Computed values

Crystal	Space group	System	Theory	Remark	Result
perovskite (BaZrO3)_8 containing 2 substitutional Sn at Zr positions	-	one quasi-random cell, stress-free, space group Cmcm, pseudocubic axes a ≤ b ≤ c	DFT (LDA)	the same calculation in PBEsol on the r2SCAN+rVV10 structure missed its lab check	high-frequency dielectric constant along a 4.82; ε∞ along b 4.82; optical-frequency dielectric constant for E ∥ c 4.80
CaF2	Fm-3m	interstitial H next to interstitial H, charge 0, D3d symmetry, local vibrational mode: the highest of 3, mainly a stretch of H-H	PBEsol at r2SCAN's lattice	-	ω_harm 4279 cm-1
amorphous In-Zn oxide (In:Zn = 1:2)	-	O atom (bonded to 2 In and 2 Zn; 3.58 Å from the defect) at interstitial H (charge -1; as H on metal; nearest metals Zn at 1.6 Å, In at 1.8 Å, Zn at 2.4 Å, Zn at 2.9 Å and Zn at 3.1 Å)	DFT-r2SCAN	not checked against measurements; a learned potential made the glass; usually not the lowest form at this charge; without the cell's charged background, about 0.2 eV higher per unit of positive charge; with the core hole its sign may differ	O 1s binding energy shift in the initial-state approximation, relative to the O mean in the pristine film 0.04 eV; initial-state O 1s core-level shift (CLS) from the same atom's binding energy in the pristine structure -0.08 eV
transition state for the protolysis reaction Rh(CH2CHCH2)(CO)2 + CH3C(O)OH → Rh(CH3C(O)O)(CO)2 + CH3CHCH2 in the gas phase	-	singlet-state reaction	ωB97X-D3(BJ)	-	imaginary frequency ν‡ (absolute value) 1518 cm-1; Hirshfeld fragment charge (first reactant) 0.08 e
[Bi(C2H3O2)(OH)(H2O)4]+ in water	-	pentagonal pyramidal, singlet, ligand bound by 1 carboxyl O; ligand, in any protonation state: acetate	B3LYP-D4/C-PCM with no outer waters	-	highest harmonic frequency 3826 cm-1
AlP (F-43m) with Ge on 6.25% of the P sites (1.5×10²¹ cm⁻³)	-	periodic array of neutral dopants, at the undoped r2SCAN lattice, no spin-orbit coupling	HSE06 on r2SCAN geometries	not checked against measurements; its carriers are neither clearly free nor bound	dopant-induced shift of the lowest CBM sublevel 0.024 eV; unfolded spectral weight of the lowest component of the split conduction band minimum 33 %; E(2nd-lowest split CBM level, doped) − E_CBM(undoped) 0.075 eV; spectral weight carried by the second-lowest level arising from the conduction-band-edge splitting 66 %
bare Mo(110)	-	band of the C-H stretch of CH bonded to two C and Mo (2 modes per cell) at the reacting site after the step C5H5* → C5H4* + H* (earlier: Cp is adsorbed alone), 1.1 nm² cell	DFT-PBEsol	such values missed their lab check in r2SCAN+rVV10; the product may have lower forms	harmonic freq. (intensity-weighted avg.) 3114 cm-1
alpha-Al2O3	R-3c	interstitial Cu, charge +2, 1 unpaired electron	DFT-PBEsol	-	Cu-O bond length (2 nearest O atoms) 1.94 Å; distance from Cu to each of its 3rd to 4th closest O neighbors 1.96 Å; 5th to 6th shortest Cu–O interatomic distance 2.07 Å; Cu-Al bond length (2 nearest Al atoms) 2.24 Å